wurtzite GaN (P63mc), K on Ga's site, charge +1, spin 3/2, about Cs symmetry, nucleus: Ga with 4 N at 1.92 to 1.94 Å, 1.94 Å from the atom with the most spin, mean of 4 alike by DD-PBE0 on HSE06 geometries (remark: a state with opposed spins is lower; the ground state is unsure; the isotropic part lacks core polarization) => Fermi contact term for ⁶⁹Ga -30.4 MHz, b(⁶⁹Ga) (axial hf term, A∥ = a + 2b) 0.43 MHz
zinc-blende GaAs (F-43m), Ga on As's site next to a vacancy of As, charge 0, spin 1/2, about C1 symmetry, nucleus: Ga with 3 As at 2.50 to 2.63 Å and 1 Ga at 2.80 Å, 5.2 Å from the atom with the most spin by PBEsol on HSE06 geometries (remark: the isotropic part lacks core polarization) => Fermi contact term for ⁶⁹Ga -27.0 MHz, b(⁶⁹Ga) (axial hf term, A∥ = a + 2b) -0.70 MHz
β-Ga2O3 (C2/m), interstitial C, charge +1, spin 1/2, about C1 symmetry, nucleus: Ga with 6 O at 1.92 to 2.14 Å, 4.58 Å from the atom with the most spin by HSE06 (remark: this charge is never the stable one; the isotropic part lacks core polarization) => Fermi contact term for ⁶⁹Ga 50.5 MHz, b(⁶⁹Ga) (axial hf term, A∥ = a + 2b) 1.79 MHz
zinc blende GaP, Ga-site Ti, charge 0, spin 1/2, about D2 symmetry, nucleus: Ga with 4 P at 2.35 to 2.36 Å, 3.89 Å from the atom with the most spin, mean of 4 alike by r2SCAN on HSE06 geometries (remark: the isotropic part lacks core polarization; in a test radical the isotropic part was over 25% off the all-electron value) => Fermi contact term for ⁶⁹Ga 94.6 MHz, b(⁶⁹Ga) (axial hf term, A∥ = a + 2b) 3.01 MHz